DFT results

[PET-OMat-S (machine-learned potential)] Mo5Ge3 in I4/mcm, -1.5% strain applied along the [110] axis: energy relative to the unstrained cell = 3.149 meV/atom, uniaxial stress, positive in tension = -4.481 GPa